Calculated properties

hafnium oxide (space group Pca2_1), magnesium substituting for hafnium complexed with tantalum substituting for hafnium, charge -2, spin 1/2, about C1 symmetry, nucleus: Hf with 7 O at 2.04 to 2.23 Å, 3.45 Å from the atom with the most spin
functional: PBEsol on HSE06 geometries
remark: hardly checked against measurements for such a metal; the electron may be partly the host's own; the isotropic part lacks core polarization
¹⁷⁷Hf isotropic hyperfine parameter a_iso: 26.0 MHz
dipolar ¹⁷⁷Hf hyperfine coupling constant T (A∥ = a_iso + 2T): -0.52 MHz